DFT results

Crystal; Symmetry; Functional; Remark; Result
GaAl3P3As; Pmm2; SCAN; doubtful: it includes the strain energy of another functional's geometry; formation energy -0.63 eV/atom
Y2Ni2GeSi; P-6m2; revTPSS; -; density of states within about 0.2 eV of the Fermi level 0.846 states/eV per atom
LaSrPdAg; Amm2, #38; SevenNet-l3i5 (machine-learned potential); -; "shear modulus (Hill average) 13.56 GPa; Young's modulus (Hill average) 36.21 GPa; Poisson's ratio (Hill average) 0.335; longitudinal speed of sound in a polycrystal 2.936 km/s; transverse speed of sound in a polycrystal 1.461 km/s; elastic Debye temperature 159.2 K"
CdZn5S4Te2; P3m1, #156; DFT-r2SCAN; -; "density 4.892 g/cm³; mean distance to the nearest neighbour 2.415 Å; lattice constant a 4.015 Å; lattice constant c 20.01 Å; mean distance from the Cd site to its 4 nearest neighbours 2.741 Å"